## Ta3Al2S6 (R32, #155)
PET-MAD-S 1.6 (machine-learned potential) results
elastic constant C44: 30.30 GPa
Poisson's ratio (Voigt–Reuss–Hill average): 0.214
vL (polycrystal): 4.392 km/s
speed of sound (shear waves, polycrystal): 2.648 km/s
θD from elastic constants: 335.3 K

## ZnSnSSe (P6_3mc, #186), +1% biaxial strain in the (0001) plane
r²SCAN+rVV10 results
volume per atom: 26 Å3/atom

## Br (Cmce, #64), at 4 GPa
LDA results
electron effective mass m*: 0.62 m0

## GaAl2Sb3 (P63mc)
r²SCANh results
calculated direct gap Eg,dir: 1.244 eV

## CsIn3 (I-4m2, #119), -1.5% uniaxial strain along [001]
HSE06 results
calculated E_gap: 0.2 eV

## InGa2Sc3N6 (Amm2), +2% biaxial strain in the (001) plane, other dimensions held
PBEsol results
elastic strain energy: 10.31 meV per atom
average in-plane stress (σxx + σyy)/2 (tensile > 0): 6.456 GPa

## TiMo5NiPt (Pmm2, #25)
r²SCAN+rVV10 results
mean density of states in a window of roughly ±0.2 eV centred on EF: 1.077 states/eV per atom

## CdMnTe2 (Cm, #8), -1% biaxial strain in the (001) plane
r²SCAN results
a-axis length: 7.784 Å
unit-cell parameter b: 4.530 Å
cell parameter along the c axis: 7.927 Å
calculated density: 5.311 g cm⁻³
avg. NN distance rNN: 2.754 Å
d_min(Te–first shell): 2.734 Å

## Nb15Cr (Cmmm, #65)
r²SCAN results
calculated density: 8.541 g cm⁻³
avg. NN distance rNN: 2.791 Å
a-axis length: 6.553 Å
unit-cell parameter b: 9.256 Å
cell parameter along the c axis: 9.268 Å
avg. NN distance at the Cr site (8 neighbors): 2.780 Å

## Rb2CdGeSe4 (I-4), on the lattice of K2CdGeSe4
HSE06 results
calculated E_gap: 2.7 eV

## TlFeH6 (R-3, #148)
SCAN results
remark: not the ground state
magnetic moment per atom: 0.3 μ_B/atom

## InAl2B2Sb4P (Imm2, #44), on the lattice of InAl2B2Sb4As
LAK results
hole effective mass mh* harmonically averaged over directions: 0.187 m0

## Ti2ZrSe5Te (P3m1, #156), -1.5% biaxial strain in the (0001) plane
r²SCAN+rVV10 results
mean density of states in a window of roughly ±0.2 eV centred on EF: 0.221 states/eV per atom
elastic strain energy: 4.980 meV per atom
average in-plane stress (σxx + σyy)/2 (tensile > 0): -1.976 GPa

## Co2NiIn2 (R3m, #160)
PBEsol results
B0: 130 GPa

## Ti7Cu (I4/mmm, #139)
PET-OMat-S (machine-learned potential) results
GH: 25.35 GPa
VRH Young's modulus: 70.32 GPa
elastic constant C11: 117.2 GPa
elastic constant C12: 95.47 GPa
elastic constant C13: 97.13 GPa
elastic constant C33: 119.7 GPa

## Zn7S3Te4 (R3m, #160)
PBEsol results
remark: doubtful: the gap is so narrow that the bands may be inverted
electron effective mass m*: 0.10 m0